* V4WRu in P4/mmm: PET-OMat-S (machine-learned potential) volume 13.8 Å^3/atom
* NaNi<sub>2</sub>In<sub>2</sub> in P-1: HSE volume 19.9 Å^3/atom
* BaMo<sub>3</sub>Te<sub>3</sub> in P6<sub>3</sub>/m: PET-MAD-S 1.6 (machine-learned potential) volume 26.6 Å^3/atom
* CuAlSTe in Ama2: GGA-PBEsol volume 22.2 Å^3/atom
* Co<sub>6</sub>Ge<sub>2</sub>Si in P-62m: PET-OMat-S (machine-learned potential) volume 11.5 Å^3/atom
* holmium copper silicide HoCu2Si2 in I4/mmm, no. 139: GGA-PBEsol volume 15.2 Å^3/atom
* Ca<sub>5</sub>N<sub>2</sub>SeS in Cm: SevenNet-0 (machine-learned potential) volume 21.8 Å^3/atom
* CdSn<sub>4</sub>Te<sub>5</sub> in I4/m: SOGGA volume 29.6 Å^3/atom
* Ti2NbPt3 in Imma: PET-OMat-S (machine-learned potential) volume 15.8 Å^3/atom
* Cd2Hg2ZnS5 in I-4m2: GGA-PBEsol volume 23.7 Å^3/atom
* FeCo<sub>4</sub>Al<sub>5</sub> in P4/mmm: SevenNet-0 (machine-learned potential) volume 11.7 Å^3/atom
* Hf<sub>5</sub>S<sub>8</sub>Se<sub>2</sub> in C2/m: r²SCAN+D3(BJ) volume 23.0 Å^3/atom